DFT results

With LDA on r2SCAN+rVV10 geometries, we obtain for a shorted capacitor of polar (Pca21) Hf0.5Zr0.5O2 (111) between Ru(0001) electrodes (6 cation planes thick, ordered alloy, hcp Ru strained to fit the film, abrupt single-domain model, polarization counted from cubic fluorite, with 1 O removed for each outermost cation at its top interface, polarized toward the top interface) (remark: not checked against measurements; includes any change in the interface's reconstruction) an uncorrected reaction energy for oxygen loss from the stoichiometric interface, referred to O2 at 0 K of 4.51 eV per O removed.
With PBEsol with a finer k-mesh on r2SCAN+rVV10 geometries, we obtain for a shorted capacitor of polar (Pca21) Hf0.5Zr0.5O2 (001) between Ti-ended TiN(111) electrodes (8 cation planes thick, ordered alloy, rock-salt TiN strained to fit the film, abrupt single-domain model, polarization counted from cubic fluorite, with 1/2 O removed for each outermost cation at its top interface, polarized toward the top interface) (remark: not checked against measurements; the film became distorted at an interface; the reference film became distorted at an interface; includes any change in the interface's reconstruction) an uncorrected reaction energy for oxygen loss from the stoichiometric interface, referred to O2 at 0 K of 5.28 eV per O removed.
Calculations on a ferroelectric Pca2_1 Hf0.5Zr0.5O2(001) film sandwiched between W(110) electrodes under short-circuit conditions (8 cation planes thick, ordered alloy, bcc W strained to fit the film, abrupt single-domain model, polarization counted from cubic fluorite, with 1/6 O removed for each outermost cation at its top interface, polarized away from the top interface) with RPBE on r2SCAN+rVV10 geometries (remark: not checked against measurements; includes any change in the interface's reconstruction) yield an uncorrected reaction energy for oxygen loss from the stoichiometric interface, referred to O2 at 0 K of 3.52 eV per O removed.
With PBEsol on r2SCAN+rVV10 geometries, we obtain for a ferroelectric Pca2_1 Hf0.5Zr0.5O2(001) film sandwiched between Mo(110) electrodes under short-circuit conditions (8 cation planes thick, ordered alloy, bcc Mo strained to fit the film, abrupt single-domain model, polarization counted from cubic fluorite, with 1/6 O removed for each outermost cation at its top interface, polarized away from the top interface) (remark: not checked against measurements; includes any change in the interface's reconstruction) an uncorrected reaction energy for oxygen loss from the stoichiometric interface, referred to O2 at 0 K of 4.22 eV per O removed.